DFT results

Within scalar-relativistic Hartree-Fock, an isolated pair of neutral Mo and Hf atoms (lowest electronic state found, head-on collision, by centre-of-mass energy) (remark: not checked against measurements) is found to have a distance of closest approach r0 at E = 300 eV of 0.934 Å, a distance of closest approach r0 at E = 1000 eV of 0.703 Å and a distance of closest approach r0 at E = 3000 eV of 0.519 Å. Within scalar-relativistic MP2, an isolated N⁰–Sc⁰ atom pair (lowest-energy state found, zero impact parameter, as a function of c.m. collision energy) (remark: not checked against measurements; the basis may hold a barely bound electron too tightly) is found to have a distance of closest approach r0 at E = 300 eV of 0.544 Å.